DFT results

Task: estimate the LAK on r2SCAN geometries result for an O atom (bonded to 4 Zn; to 1 In and 3 Zn without the defect; 3.98 Å from the defect) at an O vacancy holding one H (charge +1; as H on metal; the missing O was bonded to 1 In and 2 Zn; nearest metals Zn at 2.0 Å, Zn at 2.2 Å, In at 2.5 Å, Zn at 3.0 Å and In at 3.1 Å) in amorphous In-Ga-Zn oxide (In:Ga:Zn = 2:1:3) (remark: such values missed their lab check; a learned potential made the glass).
Answer: quadrupole coupling C_Q of ¹⁷O 3.40 MHz

Task: estimate the HSE06 on r2SCAN geometries result for an O atom (bonded to 2 In and 2 Zn; 2.82 Å from the defect) at an O vacancy holding one H (charge -1; as H on metal; the missing O was bonded to 3 In and 1 Zn; nearest metals In at 1.7 Å, Zn at 2.0 Å, Zn at 2.2 Å, Zn at 2.7 Å and Zn at 3.0 Å) in a-In-Zn-O (cation ratio In:Zn = 1:3) (remark: such values missed their lab check; a learned potential made the glass; it may ionize in a larger cell; metals trap two of the electrons, and in HSE06 such forms are almost never as stable as charge +1).
Answer: quadrupole coupling C_Q of ¹⁷O 1.98 MHz

Q: What does r²SCAN give for an O atom (bonded to 2 In and 1 Ga at 1.84 to 2.12 Å) in amorphous InGaZnO4 (cooled at 3 K/ps) (defect-free, quenched sample 4) (remark: such values missed their lab check; a learned potential made the glass)?
A: The quadrupole coupling C_Q of ¹⁷O is 5.12 MHz and the field-gradient asymmetry η is 0.48.

Task: estimate the r²SCAN result for an O atom (bonded to 1 In, 1 Ga and 1 Zn; 3.05 Å from the defect) at an O vacancy (charge 0; the missing O was bonded to 1 In and 3 Zn; nearest metals In at 1.7 Å, Zn at 2.0 Å, Zn at 2.3 Å, Zn at 2.5 Å and Zn at 3.4 Å) in amorphous phase of In-Ga-Zn-O with 3:1:2 cation stoichiometry (remark: such values missed their lab check; a learned potential made the glass; it may ionize in a larger cell).
Answer: quadrupole coupling C_Q of ¹⁷O 5.18 MHz and field-gradient asymmetry η 0.38